With DFT (r2SCAN), we obtain for hexagonal La1 Pd2 Pt3 (space group #191) a stiffness coefficient c11 of 268 GPa, a stiffness coefficient c12 of 137 GPa, a stiffness coefficient c13 of 121 GPa, a stiffness coefficient c33 of 284 GPa and a stiffness coefficient c44 of 62.2 GPa.